Simulation summary

Crystal	Symmetry	System	Method	Remark	Result
ordered Hf₀.₇₅Zr₀.₂₅N (100) surface	#44	7.9 Å film	DFT (r2SCAN)	doubtful: it includes the strain energy of another functional's geometry	surface formation energy 2.63 J/m^2
TiSnSe4	P21/m	sheet, 1 layer	PBE+D3(BJ)	-	theoretical band gap 0.20 eV
BInNSb (112̄0) surface	#160	5.4 Å film	DFT-PBEsol	-	average nearest-neighbor distance ⟨dNN⟩ 1.822 angstrom; slab thickness between the outermost nuclei 4.181 angstrom; shortest interatomic distance 1.360 angstrom
delta-titanium hydride	-	-	DFT (r2SCAN)	-	density of states N(E) averaged over approximately EF ± 0.4 eV 0.452 states/eV per atom